Within LDA, In3Se2S2 [R3m] is found to have a density of states within about 0.4 eV of the Fermi level of 0.312 states/eV per atom.

Within BLYP, Cd replacing Ga (Cd_Ga) in MgGa2SnAs4 [I-42m] (on 1 of 10 sublattice sites) is found to have a calculated widest gap near the Fermi level of 0.313 eV and a calculated gap between filled and empty levels of 0.000 eV.

Within PBEsol, a neutral missing F atom (v_F) (site 2 of 3) in AgHgF6 [P-1] (32 atoms per supercell, pure elements as reference) is found to have a formation energy of 1.05 eV.

Cd substituting for Al (site 1 of 3) in PtCuAl6 [Pmmm] (1 in 24) was studied in PBEsol (remark: doubtful), where its substitution energy equals 0.67 eV.

Within MS-PBEl, F replacing O (F_O) in a sheet of Pb2CdO2I2 (on 1 of 10 sublattice sites) is found to have a work function of 2.80 eV.

a (0 1 0)-oriented Y2NiGe6 surface [Amm2] (4.0 Å thick) was studied in LDA (remark: doubtful: it includes the strain energy of another functional's geometry), where its surface energy equals 1.26 J/m².

Zr replacing Sc (Zr_Sc) (site 1 of 3) in MgSc3Pt2 [Pmc2_1] (on 1 of 12 sublattice sites) was studied in HSE06, where its substitution energy equals 0.34 eV.

A neutral Ba vacancy in BaZn2Si2 [I4/mmm] (25-atom cell, from the pure elements) was studied in PBEsol, where its formation energy equals 3.32 eV.

Within r²SCAN+D3(BJ), Bi8Se5Cl [R3m] (intermediate defect pair) is found to have a lattice constant a of 8.647 Å, a lattice constant c of 40.13 Å and a shortest distance between the two Cl atoms of 5.880 Å.

Within r2SCAN, Bi replacing Te (Bi_Te) (5-fold site) in Fr2Te3 [Cc] (on 1 of 18 sublattice sites) is found to have a calculated widest gap near the Fermi level of 0.464 eV.

Sr2MgIr4Sb3 [P-4m2] was studied in HSE06, where its density of states within about 0.4 eV of the Fermi level equals 0.399 states/eV per atom.

Within r2SCAN, Ge replacing Sb (Ge_Sb) (site 1 of 4) in In3AlAs2Sb2 [Cm] (on 1 of 8 sublattice sites) is found to have a substitution energy of 0.88 eV.

Within r2SCAN, Cs substituting for Rb (12-fold site) in Rb3CrH6 [Fm-3m] (1 in 12) is found to have a net spin moment of the cell of 12 μB and a largest spin moment on one atom of 2.341 μB.

As replacing Si (As_Si) (site 2 of 2) in BaSi2 [R-3m] (on 1 of 16 sublattice sites) was studied in r2SCAN, where its substitution energy equals -0.21 eV.

Within rMS-RPBEl, Cu replacing Ni (Cu_Ni) in MgNiSi3 [C2/m] (on 1 of 10 sublattice sites) (remark: doubtful: it includes the strain energy of another functional's geometry) is found to have a substitution energy of 1.31 eV.

Within r2SCAN, the (11-20) surface of RbRuF6 [R-3m] (3.9 Å film) is found to have an ionization energy of 8.31 eV.

Within HSE06, CaAg3In [I4mm] is found to have a calculated band gap of 0.00 eV.

Y replacing La (Y_La) in CaLaPd5P2 [P4/mmm] (on 1 of 4 sublattice sites) was studied in r²SCAN+SOC (remark: doubtful: it includes the strain energy of another functional's geometry), where its substitution energy equals 0.12 eV.

a (0 1 0)-oriented UCoGe surface [Pnma] (6.5 Å thick) was studied in PBEsol, where its surface energy equals 1.65 J/m².

The (100) surface of LaBi3 [I4/mmm] (11.8 Å film) was studied in HSE06 (remark: doubtful: it includes the strain energy of another functional's geometry), where its surface energy equals 0.56 J/m².

Within LDA, the (010) surface of Zn5S3Se2 [Imm2] (9.7 Å film) is found to have an ionization energy of 5.95 eV.

Within HSE06+D3, an isolated sheet of InAt3 [C2/m] (2 layers thick) is found to have a calculated smallest direct gap of 2.125 eV and a hole mass (harmonic mean over directions) of 0.488 m_e.

Within HSE06, Cd substituting for Ag (next to 8 Ag and 4 Ga) in Ag6GaAl [P4/mmm] (1 in 24) is found to have a substitution energy of 0.03 eV.

Sr2Pd4As3 [I-4m2] was studied in PET-OMAD-S (machine-learned potential), where its formation energy equals -0.80 eV per atom.